Calculated properties

DD-PBE0 on HSE06 geometries predicts that Ga on As's site next to a vacancy of As in zinc-blende GaAs (space group F-43m) (charge 0, spin 1/2, about C1 symmetry, nucleus: As with 4 Ga at 2.40 to 2.51 Å, 3.8 Å from the atom with the most spin) (remark: the isotropic part lacks core polarization) has a Fermi contact hyperfine constant of ⁷⁵As of 67.2 MHz and an axial hyperfine interaction parameter b for ⁷⁵As (where A∥ = a + 2b) of 18.8 MHz.